Formula & System & Method & Remark & Result \\
\hline
amorphous InGaZnO$_4$ & interstitial H (charge +1) & DFT-r2SCAN & not checked against measurements; a learned potential made the glass; with the core hole its sign may differ; some sites aren't minima in HSE06; some sites include a lasting rearrangement of the glass & 1σ spread of the initial-state O 1s core-level shift over 66 defect sites, each averaged over O within 4 Å of the defect excluding hydroxyl O, referenced to the same atoms without the defect 0.10 eV \\
amorphous oxide of In and Ga in the atomic ratio 1:1 & O vacancy holding one H (charge -1; with two electrons trapped on metals) & DFT-r2SCAN & not checked against measurements; a learned potential made the glass; with the core hole its sign may differ; some sites may ionize in a larger cell; some sites aren't minima in HSE06; some sites include a lasting rearrangement of the glass; most sites are probably less stable than at charge +1 & 1σ scatter of initial-state O 1s core-level binding-energy shifts over 33 sites, each averaged over the O within 4 Å of the defect, with respect to the same atoms in the defect-free structure 0.09 eV \\
a-InGaZnO (In:Ga:Zn = 2:1:3) & O vacancy (charge +2) & DFT-r2SCAN & not checked against measurements; a learned potential made the glass; with the core hole its sign may differ; some sites include a lasting rearrangement of the glass & 1σ scatter of initial-state O 1s core-level binding-energy shifts over 30 sites, each averaged over the O within 4 Å of the defect, with respect to the same atoms in the defect-free structure 0.13 eV \\
amorphous oxide of In and Ga in the atomic ratio 1:2 & O vacancy holding one H (charge +1) & DFT-r2SCAN & not checked against measurements; a learned potential made the glass; with the core hole its sign may differ; some sites aren't minima in HSE06; some sites include a lasting rearrangement of the glass & 1σ scatter of initial-state O 1s core-level binding-energy shifts over 24 sites, each averaged over the O within 4 Å of the defect, with respect to the same atoms in the defect-free structure 0.09 eV \\